DFT results

SrAg2GeTe4 [I222] was studied in r2SCAN+rVV10, where its distance between the nearest germanium and tellurium atoms equals 2.60 angstrom, its distance between the nearest silver and tellurium atoms equals 2.74 angstrom and its distance between the nearest strontium and tellurium atoms equals 3.49 angstrom.
PbHfO3 [Pbam] was studied in DFT (r2SCAN), where its distance between the nearest hafnium and oxygen atoms equals 2.03 angstrom and its distance between the nearest lead and oxygen atoms equals 2.44 angstrom.
KBaBP2O8 [Cc] was studied in DFT (r2SCAN), where its distance between the nearest boron and oxygen atoms equals 1.45 angstrom, its distance between the nearest phosphorus and oxygen atoms equals 1.51 angstrom, its distance between the nearest barium and oxygen atoms equals 2.63 angstrom and its distance between the nearest potassium and oxygen atoms equals 2.73 angstrom.
Within DFT (r2SCAN), SrPt2CuGa4 [R-3m] is found to have a distance between the nearest copper and gallium atoms of 2.58 angstrom, a distance between the nearest platinum and gallium atoms of 2.59 angstrom and a distance between the nearest strontium and gallium atoms of 3.20 angstrom.
Within DFT (r2SCAN), Sc4PbC2S [P-6m2] is found to have a distance between the nearest scandium and carbon atoms of 2.30 angstrom, a distance between the nearest scandium and sulfur atoms of 2.64 angstrom and a distance between the nearest scandium and lead atoms of 3.23 angstrom.
Ra3Mn2O8 [R-3m] was studied in r2SCAN+U, where its distance between the nearest manganese and oxygen atoms equals 1.67 angstrom and its distance between the nearest radium and oxygen atoms equals 2.72 angstrom.
Within DFT (r2SCAN), ZrNb3(PO4)6 [R3] is found to have a distance between the nearest phosphorus and oxygen atoms of 1.51 angstrom, a distance between the nearest niobium and oxygen atoms of 1.95 angstrom and a distance between the nearest zirconium and oxygen atoms of 2.06 angstrom.
AgAu5Si [P4/mmm] was studied in DFT (r2SCAN), where its distance between the nearest gold and silicon atoms equals 2.55 angstrom, its distance between the nearest silver and gold atoms equals 2.93 angstrom and its distance between nearest gold atoms equals 2.93 angstrom.
Ba4Ru3PoO12 [C2/m] was studied in DFT (r2SCAN), where its distance between the nearest ruthenium and oxygen atoms equals 1.98 angstrom, its distance between the nearest polonium and oxygen atoms equals 2.19 angstrom and its distance between the nearest barium and oxygen atoms equals 2.70 angstrom.
Li4CdSn2S7 [Cc] was studied in DFT (r2SCAN), where its distance between the nearest tin and sulfur atoms equals 2.36 angstrom, its distance between the nearest lithium and sulfur atoms equals 2.40 angstrom and its distance between the nearest cadmium and sulfur atoms equals 2.54 angstrom.
Ca2LaPd4Ga2 [C2/m] was studied in DFT (r2SCAN), where its distance between the nearest palladium and gallium atoms equals 2.57 angstrom, its distance between the nearest calcium and palladium atoms equals 2.94 angstrom and its distance between the nearest lanthanum and palladium atoms equals 3.13 angstrom.
Ba3YMo2O9 [Cm] was studied in r2SCAN+U, where its distance between the nearest molybdenum and oxygen atoms equals 1.91 angstrom, its distance between the nearest yttrium and oxygen atoms equals 2.16 angstrom and its distance between the nearest barium and oxygen atoms equals 2.86 angstrom.
Within DFT (r2SCAN), AgS [C2/c] is found to have a distance between the nearest silver and sulfur atoms of 2.44 angstrom.
Within r2SCAN+rVV10, Ba2SrCaTe4 [P2/m] is found to have a distance between the nearest calcium and tellurium atoms of 3.27 angstrom, a distance between the nearest strontium and tellurium atoms of 3.33 angstrom and a distance between the nearest barium and tellurium atoms of 3.44 angstrom.
Within r2SCAN+rVV10, La3Se2S [I4/mmm] is found to have a distance between the nearest lanthanum and sulfur atoms of 2.91 angstrom and a distance between the nearest lanthanum and selenium atoms of 3.01 angstrom.
Ti6PdZn [Pm-3] was studied in DFT (r2SCAN), where its distance between nearest titanium atoms equals 2.50 angstrom, its distance between the nearest titanium and zinc atoms equals 2.82 angstrom and its distance between the nearest titanium and palladium atoms equals 2.83 angstrom.
Within r2SCAN+rVV10, Cs2MnTiS4 [Fddd] is found to have a distance between the nearest titanium and sulfur atoms of 2.27 angstrom, a distance between the nearest manganese and sulfur atoms of 2.37 angstrom and a distance between the nearest cesium and sulfur atoms of 3.62 angstrom.
Within DFT (r2SCAN), Nb4MoSi3 [I4/mcm] is found to have a distance between nearest molybdenum atoms of 2.51 angstrom, a distance between nearest silicon atoms of 2.51 angstrom, a distance between the nearest molybdenum and silicon atoms of 2.59 angstrom and a distance between the nearest niobium and silicon atoms of 2.64 angstrom.
Mn2Ir5GeB2 [P4/mbm] was studied in DFT (r2SCAN), where its distance between the nearest iridium and boron atoms equals 2.16 angstrom, its distance between the nearest iridium and germanium atoms equals 2.56 angstrom and its distance between the nearest manganese and boron atoms equals 2.64 angstrom.
Y2WO4(TeO3)2 [C2/c] was studied in DFT (r2SCAN), where its distance between the nearest tungsten and oxygen atoms equals 1.80 angstrom, its distance between the nearest tellurium and oxygen atoms equals 1.89 angstrom and its distance between the nearest yttrium and oxygen atoms equals 2.29 angstrom.
Within DFT (r2SCAN), Sc5Ru [C2/m] is found to have a distance between the nearest scandium and ruthenium atoms of 2.68 angstrom and a distance between nearest scandium atoms of 3.11 angstrom.
NiGa(BO3)2 [P-1] was studied in r2SCAN+U, where its distance between the nearest boron and oxygen atoms equals 1.36 angstrom, its distance between the nearest nickel and oxygen atoms equals 1.91 angstrom and its distance between the nearest gallium and oxygen atoms equals 1.93 angstrom.
Within r2SCAN+U, MgTi4O8 [F-43m] is found to have a distance between the nearest titanium and oxygen atoms of 1.97 angstrom and a distance between the nearest magnesium and oxygen atoms of 2.00 angstrom.
Within DFT (r2SCAN), SrPdAg4 [P-6m2] is found to have a distance between nearest silver atoms of 2.79 angstrom, a distance between the nearest palladium and silver atoms of 2.80 angstrom and a distance between the nearest strontium and silver atoms of 3.24 angstrom.